| compound | symmetry | case | functional | remark | result | measured |
|---|---|---|---|---|---|---|
| NbIr2Rh | P4/mmm, No. 123 | point defect Zr_Nb, site fraction 1/8 | r²SCAN | - | density of states within about 0.4 eV of the Fermi level 0.444 states/eV per atom | - |
| Cu2O | P4_32_12, No. 96 | (101) face, 10.5-Å-thick slab | HSE06 | doubtful: the cells may differ in a second way, such as a distortion that only some of them made, so their differences needn't come from the stated change | electron affinity 4.22 eV | Cu2O (Pn-3m): electron affinity 3.1 eV (approximate value) |
| TiW2Mn | F-43m, No. 216 | (110) face, 8.6-Å-thick slab | rMS-RPBEl | - | work function 4.59 eV | - |
| Zr6CuTe2 | P-62m | - | PET-OMat-S (machine-learned potential) | - | elastic constant C44 56.99 GPa; Poisson's ratio (Hill average) 0.302; longitudinal speed of sound in a polycrystal 4.839 km/s; transverse speed of sound in a polycrystal 2.575 km/s; elastic Debye temperature 307.2 K | - |
| TaSi2 | P3_112, No. 151 | point defect Bi_Ta, site fraction 1/9 | r²SCAN-L | - | substitution energy 6.36 eV | - |
| NaBTiO4 | I-4 | (100) surface, 12.3 Å film | PBEsol | - | electron affinity 4.06 eV | - |
| Ti2MnSe4S2 | C2/m | - | r²SCAN+rVV10 | - | density 4.663 g/cm³; mean distance to the nearest neighbour 2.432 Å; lattice constant a 13.18 Å; lattice constant b 3.495 Å; lattice constant c 8.693 Å; β of the conventional cell 109.3 ° | - |
| CaPt6B2 | P-31m, No. 162 | - | rMS-RPBEl | - | density of states within about 0.4 eV of the Fermi level 0.295 states/eV per atom | - |
| LaRuIrB2 | I-4m2, No. 119 | (100) face, 5.9-Å-thick slab | PET-OMat-S (machine-learned potential) | - | surface energy 2.00 J/m² | - |
| Ba2MgAsSb | - | (100) film, film thickness ~10 Å, plane indexed on the ordered lattice, Ca replacing the outermost Ba atoms | HSE06 | - | electron affinity 2.67 eV | - |
| MnSb4Se7 | C2/m, No. 12 | point defect S_Se (next to 1 Mn and 3 Sb), site fraction 1/21 | TASK | not the ground state | net spin moment of the cell 15 μB; largest spin moment on one atom 4.500 μB | - |
| Pt2Cu | I4/mmm | - | SCAN+rVV10 | - | density of states within about 0.2 eV of the Fermi level 1.165 states/eV per atom; mean Fermi velocity 3.729 10⁵ m/s | - |